Simulation summary

When tetragonal Mg3Rh4Ga [P4/mmm, No. 123] is calculated with r2SCAN, the optical dielectric constant (real part, 633 nm) is -3.2 and the imaginary relative permittivity (2nk) at 633 nm is 14.